DFT results

optPBE-vdW predicts that Sb replacing Se (next to 1 Mo and 2 Ti) in a sheet of Ti2ZrMoSe8 (1 in 16) (remark: doubtful) has a work function of 5.48 eV.
GGA-PBEsol predicts that CeCd3 (space group I4/mmm) has a net moment of 0.20 μB/atom.
r2SCAN+rVV10+SOC gives PdTe2 (space group P-3m1) a density of states within about 0.4 eV of the Fermi level of 0.454 states/eV per atom.
HSE predicts that a neutral Ca antisite on the Pd site (site 2 of 3) in Ca2Pd4CuAs3 (space group P-4m2) (30-atom cell) has a density of states within about 0.4 eV of the Fermi level of 0.290 states/eV per atom.